Calculated properties

aqueous [Sr(HSO4)(H2O)7]⁺ ion, square antiprismatic, singlet, ligand bound by 1 sulfuryl O, protonated at sulfuryl O; ligand, in any protonation state: sulfate / B3LYP-D4/C-PCM with 12 explicit outer waters / mean Sr–O(sulfuryl) bond length: 2.641 Å / mean Sr–O(water) bond distance: 2.661 Å / no. of H-bonds donated to outer H₂O: 10 / number of hydrogen bonds accepted from outer-sphere water molecules: 7